We ran the study of adsorption in HSE06 (starting from r2SCAN's structures) on a (110) slab of chalcopyrite cadmium tin phosphide in I-42d (slab: large) and found that its ΔE_ads(CO) at the HSE06 level is -0.56 eV.
We ran the study of adsorption in HSE06 (starting from r2SCAN's structures) on a (110) slab of chalcopyrite BeGeP2 and found that its ΔE_ads(CO) at the HSE06 level is -0.64 eV.
When a (100) slab of ordered Zr0.125Ti0.875N in Fm-3m is calculated with the study of adsorption in HSE06 (starting from r2SCAN's structures), the ΔE_ads(CO) at the HSE06 level is -0.674 eV.
We ran the study of adsorption in HSE06 (starting from r2SCAN's structures) on a (110) slab of chalcopyrite cadmium germanium phosphide and found that its ΔE_ads(CO) at the HSE06 level is -0.18 eV.